NaCuSc2Te4 in P4/mmm
functional: PET-OMAD-S (machine-learned potential)
c44: 15.71 GPa
isotropic Poisson ratio (VRH): 0.296
v_L (polycrystal): 3.974 km/s
polycrystalline transverse sound velocity: 2.139 km/s
θ_D from elastic constants: 244.2 K

LaScP in I4/mmm
functional: PET-OMAD-S (machine-learned potential)
c44: 24.11 GPa
isotropic Poisson ratio (VRH): 0.269
v_L (polycrystal): 4.920 km/s
polycrystalline transverse sound velocity: 2.768 km/s
θ_D from elastic constants: 324.6 K

CuAu-ordered InGaSb2 in P-4m2
functional: PBE
c44: 29.32 GPa
isotropic Poisson ratio (VRH): 0.261
Vickers hardness H_V from an empirical formula: 3.440 GPa
v_L (polycrystal): 3.628 km/s
polycrystalline transverse sound velocity: 2.063 km/s
θ_D from elastic constants: 212.4 K

ZrSn4S8Se2 in P3m1
functional: PET-MAD-S 1.6+D3(BJ) (machine-learned potential)
c44: 10.16 GPa